Simulation summary

At the transition-state theory on optB88-vdW//r2SCAN+rVV10 level, the reaction [C8H11O2Si]* + Ru(tmm)(CO)3 → [C8H11O2Si]Ru(tmm)(CO)2* + CO (Ru(tmm)(CO)3 = tricarbonyl(trimethylenemethane)ruthenium) at a full inhibitor layer of trimethoxy(phenyl)silane (bound by SiPh(OMe)3 + H* → SiC8H11O2* + CH4O; 2.1 per nm²), less one molecule per cell, on OH-terminated amorphous SiO2 (4.1 OH nm⁻²) (supercell area 1.45 nm², p_gas = 10 Pa) (remark: not checked against measurements; an unconfirmed saddle; one patch of a glass that a learned potential made; the reference layer relaxed to a lower form; the separated products may be too high; the slab has a lower form; with estimated vibrations) shows a log10(net TOF / s⁻¹) at 150 °C, without competing reactions of -18.8, a log10(net TOF / s⁻¹) at 250 °C, without competing reactions of -15.6 and a log10(net TOF / s⁻¹) at 350 °C, without competing reactions of -13.3.